DFT results

Within DFT-r2SCAN, LuNbN2 (P63/mmc) is found to have a unit-cell parameter a of 3.145 angstrom, a lattice parameter c of 10.88 angstrom, a D_calc of 10.55 g/cm³ and an average nearest-neighbour interatomic distance of 2.258 angstrom.
La2ZrScGe2 (#71) (at 2 GPa) was studied in DFT-r2SCAN, where its unit-cell parameter a equals 4.300 angstrom, its length of lattice vector b equals 4.318 angstrom, its lattice parameter c equals 16.17 angstrom, its D_calc equals 6.188 g/cm³, its average nearest-neighbour interatomic distance equals 2.988 angstrom and its shortest Ge–neighbor distance in the first coordination shell equals 2.884 angstrom.
HfNb5C3N3 (#156) was studied in DFT-r2SCAN, where its unit-cell parameter a equals 3.066 angstrom, its lattice parameter c equals 16.40 angstrom, its D_calc equals 8.967 g/cm³ and its average nearest-neighbour interatomic distance equals 2.201 angstrom.
CaRh2GaSi (I4mm) (at 15 GPa) was studied in DFT-r2SCAN, where its unit-cell parameter a equals 4.027 angstrom, its lattice parameter c equals 9.676 angstrom, its D_calc equals 7.275 g/cm³, its average nearest-neighbour interatomic distance equals 2.469 angstrom, its shortest Rh–neighbor distance in the first coordination shell equals 2.290 angstrom and its longest Rh bond length in the first coordination shell equals 2.417 angstrom.
B7N4P3 (I-4m2) (at 3 GPa) was studied in DFT-r2SCAN, where its unit-cell parameter a equals 2.840 angstrom, its lattice parameter c equals 27.95 angstrom, its D_calc equals 3.309 g/cm³, its average nearest-neighbour interatomic distance equals 1.723 angstrom, its shortest N–neighbor distance in the first coordination shell equals 1.652 angstrom and its longest N bond length in the first coordination shell equals 1.662 angstrom.
Within DFT-r2SCAN, pyrite iron disulfide is found to have a unit-cell parameter a of 5.403 angstrom, a D_calc of 5.052 g/cm³, an average nearest-neighbour interatomic distance of 2.188 angstrom, a shortest S–neighbor distance in the first coordination shell of 2.152 angstrom and a longest S bond length in the first coordination shell of 2.258 angstrom. Experimentally, it has a = 5.418 Å (pyrite) and a density of 5.01 g/cm³ (pyrite, X-ray density).
Cu2HgSiSe2Te2 (#5) was studied in DFT-r2SCAN, where its unit-cell parameter a equals 12.73 angstrom, its length of lattice vector b equals 5.963 angstrom, its lattice parameter c equals 5.942 angstrom, its D_calc equals 6.338 g/cm³, its average nearest-neighbour interatomic distance equals 2.453 angstrom and its conventional-cell β equals 116.7 deg.
CaYSeS (R3m) was studied in DFT-r2SCAN, where its unit-cell parameter a equals 4.012 angstrom, its lattice parameter c equals 20.02 angstrom, its D_calc equals 4.282 g/cm³ and its average nearest-neighbour interatomic distance equals 2.823 angstrom.